Computed values

crystal, method, remark, top zone-centre optical mode [cm-1]
α-lithium aluminium oxide, PET-OMat-S (machine-learned potential), without LO-TO splitting, 698